DFT-PBEsol gives Pd2NiGe4 [R-3m] an electronic density of states near the Fermi level (within about 0.2 eV) of 0.392 states/eV per atom.
r2SCAN+D3(BJ) gives simple cubic phosphorus an electronic density of states near the Fermi level (within about 0.2 eV) of 0.290 states/eV per atom and a mean carrier speed at the Fermi energy of 16.57 10⁵ m/s.
DFT (r2SCAN) predicts that HfNi2Si2 [I4/mmm] (-0.75% uniaxial strain along [100]) has an electronic density of states near the Fermi level (within about 0.2 eV) of 0.495 states/eV per atom, a strain energy per atom of 0.473 meV/atom and an applied uniaxial stress (σ > 0 for tension) of -1.370 GPa.
HSE12 predicts that AgSbTe2 [R-3m] has an electronic density of states near the Fermi level (within about 0.2 eV) of 0.127 states/eV per atom.